{"compound": "ScNbZn6", "space_group": "P4/mmm", "method": "DFT-r2SCAN", "hyperbolic bandwidth [eV]": 0.00, "mean ε2 over 800–2500 nm (interband only, no Drude term)": 42}